Calculated properties

alpha-cristobalite SiO$_{2}$ (101) surface carrying 4.9 × 10¹⁴ NH$_{2}$/cm², band of the antisymmetric N-H stretch of NH2 bonded to Si (2 modes per cell) at the reacting site after the step N-H* + HfCl4 → N-HfCl3* + HCl, 1.6 nm² cell by PBEsol (remark: one of several forms of this termination; the product may have lower forms) → average length of the stretching bonds 1.024 Å